Within MS-PBEl, ScNbMnFe intermetallic (P42/mmc, No. 131) (+1.5% (001) biaxial strain) (remark: doubtful: the cell isn't fully relaxed) is found to have a V/N of 14.8 Å³/atom.

calcium silver germanide (CaAg6Ge2) (P4/mmm, No. 123) (-1% (001) biaxial strain) was studied in rev-vdW-DF2, where its electronic density of states near the Fermi level (within about 0.2 eV) equals 0.304 states/eV per atom.